bare α-quartz SiO2(0001) closed by siloxane bridges, etch step (*O)2SiF2 + HF(g) + H2O(g) → (*O)SiF3 + *OH + H2O(g) (HF breaking the Si-O back bond, with H2O as the proton's relay; once the site has reacted with 2 HF), 1.44 nm² surface cell / r2SCAN+rVV10 (remark: one edge is a state of the slab's back) / lowest unoccupied level of the slab (after the step, with any gaseous product gone, relative to vacuum): -2.39 eV
β-Si3N4(0001) with 6.0 Si-H and 6.0 NH per nm², etch step (*N)2(*NH)SiH + HF(g) → (*N)2(*NH)SiF + H2(g) (HF replacing H), 1.50 nm² surface cell / HSE06-D3(BJ)//r2SCAN+rVV10 / lowest unoccupied level of the slab (after the step, with any gaseous product gone, relative to vacuum): -0.93 eV